First-principles data

compound & symmetry & theory & result \\
\hline
CuInI$_{2}$ & I4/mcm & HSE06 & computed direct band gap 0.91 eV; crystal density 5.64 g cm⁻³; formation energy with respect to competing phases 49 meV/atom \\
RbNiF$_{4}$ & P4/mmm & r2SCAN+U & computed direct band gap 1.78 eV \\
Na2TiN2 & I-42d & HSEsol & atomic volume 13.1 Å^3/atom \\
BaSiN$_{2}$ & C2/c & r2SCAN+rVV10 & crystal density 5.01 g cm⁻³; formation energy with respect to competing phases 152 meV/atom; cohesive energy 5.45 eV per atom \\